DFT results

compound, space group, system, functional, remark, result
LaNiAl₄Ge₂, "R-3m, No. 166", "neutral missing Ge atom (VGe), 32-atom cell, from the pure elements", r2SCAN meta-GGA, -, formation energy 2.2 eV
CdHg₂ZnS₄, "P3m1, No. 156", -, r2SCAN meta-GGA, -, hole mass (harmonic mean over directions) 0.230 m_e
Hf₇TiTa₄Fe₄, "C2/m, No. 12", -, MACE-MPA-0 (machine-learned potential), -, shear modulus (Hill average) 39.55 GPa; Young's modulus (Hill average) 108.7 GPa; highest zone-centre vibration of the computed cell 180.9 cm⁻¹; energy of mixing from Ti2TaFe and Hf2TaFe in the I4/mmm structure 6.372 meV/atom; Poisson's ratio (Hill average) 0.374; longitudinal speed of sound in a polycrystal 3.841 km/s
NiSe, "P6₃/m, No. 176", "(0001) facet, 3.7 Å film", r2SCAN+rVV10, -, electron affinity 5.0 eV
Ba₂PtSi, "Amm2, No. 38", "(010) facet, 5.0 Å film", DFT (PBEsol), -, density of states within about 0.2 eV of the Fermi level 0.702 states/eV per atom
Co7Pt6, R-3m, "(10-11) surface, 4.0 Å film", r2SCAN meta-GGA, -, surface energy 2.0 J/m2
SrCa₃Zr₄N₈, "C2/m, No. 12", -, MACE-MPA-0 (machine-learned potential), -, bulk modulus 155 GPa
Pd₂InSb, "P2₁/c, No. 14", -, DFT (PBEsol), -, density of states within about 0.4 eV of the Fermi level 0.292 states/eV per atom
Sc3MnCu2Pb3, Amm2, -, PET-OMat-S (machine-learned potential), -, volume 21 Å³/atom
Nb₄N₅, "I4/m, No. 87", "(110) facet, 9.7 Å film", r2SCAN+SOC, doubtful, work function 3.4 eV
Rb2CuAuBr6, I4/mmm, -, HSE06 hybrid DFT, -, formation energy -1.0 eV/atom
Nb2W2S7Te, P3m1, "neutral O interstitial, 36-atom cell, from the pure elements", r2SCAN+D3(BJ), "doubtful: the cells may differ in a second way, such as a distortion that only some of them made, so their differences needn't come from the stated change", formation energy -2.5 eV